We ran SevenNet-l3i5 (machine-learned potential) on tetragonal Ru2CoAl3 in #123 and found that its formation energy is -0.67 eV atom⁻¹.
When Au5Cu2 in C2/c is calculated with TM (remark: doubtful: it includes the strain energy of another functional's geometry), the formation energy is 0.01 eV atom⁻¹.
When orthorhombic Nb6Ag3Hg in #38 is calculated with optB88-vdW (remark: doubtful: it includes the strain energy of another functional's geometry), the formation energy is 0.12 eV atom⁻¹.
We ran SevenNet-l3i5 (machine-learned potential) on monoclinic Zr3PdNi3P4 in #6 and found that its formation energy is -1.03 eV atom⁻¹.
When rhombohedral Ti2CoAl in #160 is calculated with DFT (PBEsol), the formation energy is -0.11 eV atom⁻¹.
We ran TPSS on RbAlSe2 in C2/c and found that its formation energy is -1.22 eV atom⁻¹.
We ran SCAN+rVV10 on K2AgAuZrTe4 in C222 and found that its formation energy is -0.84 eV atom⁻¹.
We ran SevenNet-l3i5 (machine-learned potential) on tetragonal La2Au2Al in #127 (remark: doubtful: it relaxed to a cell whose proportions differ from the given one's by over 8%) and found that its formation energy is -0.72 eV atom⁻¹.
When tetragonal Hf2CoGe2 in #127 is calculated with DFT (LDA) (remark: doubtful: it includes the strain energy of another functional's geometry), the formation energy is -0.66 eV atom⁻¹.
We ran SevenNet-l3i5 (machine-learned potential) on orthorhombic Sb4Se3Te3 in #71 and found that its formation energy is -0.05 eV atom⁻¹.
When Ta5V4Mo in Cm is calculated with r2SCAN+SOC (remark: doubtful: it includes the strain energy of another functional's geometry), the formation energy is -0.02 eV atom⁻¹.
When Zr4TiC4N in Imm2 is calculated with PET-OMat-S (machine-learned potential), the formation energy is -1.09 eV atom⁻¹.
When LaAu4 in I4/mmm is calculated with hybrid DFT (HSE06) (remark: doubtful: it includes the strain energy of another functional's geometry), the formation energy is -0.58 eV atom⁻¹.
We ran BLYP on hexagonal HfScNbB6 in #187 and found that its formation energy is -0.84 eV atom⁻¹.
We ran hybrid DFT (HSE06) on tetragonal ZrTaSi in #129 (remark: doubtful: it includes the strain energy of another functional's geometry) and found that its formation energy is -0.81 eV atom⁻¹.
We ran DFT (PBEsol) on tetragonal Hf2Co2In in #127 and found that its formation energy is -0.38 eV atom⁻¹.